Simulation summary

ωB97M-V//ωB97X-D3(BJ) gives the reaction HCN⁺(g) → CN(g) + H⁺(g) (parent molecule: hydrogen cyanide) (remark: not checked against measurements) a dissociation energy at 0 K of 5.72 eV.
ωB97M-V//ωB97X-D3(BJ) predicts that the gas-phase dissociation tBu⁻ → Me2C=CH2 + H⁻ (parent molecule: tert-butyl radical) (remark: not checked against measurements; the ion is at best metastable) has a dissociation energy at 0 K of 0.62 eV.
ωB97M-V//ωB97X-D3(BJ) gives the gas-phase dissociation SnH2Cl⁻ → SnHCl + H⁻ (remark: not checked against measurements) a dissociation energy at 0 K of 3.38 eV.
ωB97M-V//ωB97X-D3(BJ) gives the gas-phase dissociation Te(NMe2)(OH)⁻ → Te(NMe2) + OH⁻ (remark: not checked against measurements) a dissociation energy at 0 K of 1.64 eV.
ωB97M-V//ωB97X-D3(BJ) predicts that the gas-phase dissociation Rh(C5Me5)⁺ → Rh⁺ + C5Me5 (remark: not checked against measurements; an atom's spin-orbit lowering may be too small) has a dissociation energy at 0 K of 4.58 eV.
ωB97M-V//ωB97X-D3(BJ) gives the gas-phase dissociation SiCpF⁻ (rearranged) → SiF⁻ + Cp (remark: not checked against measurements; the ion is at best metastable) a dissociation energy at 0 K of 2.58 eV.
ωB97M-V//ωB97X-D3(BJ) predicts that the gas-phase dissociation MnH(CO)3⁺ → MnH(CO)2 + CO⁺ (remark: not checked against measurements; a ground state's spin is unsure) has a dissociation energy at 0 K of 8.24 eV.
ωB97M-V//ωB97X-D3(BJ) predicts that the gas-phase dissociation WO2Me2⁺ → W(O)Me2 + O⁺ (remark: not checked against measurements; a ground state's spin is unsure) has a dissociation energy at 0 K of 10.74 eV.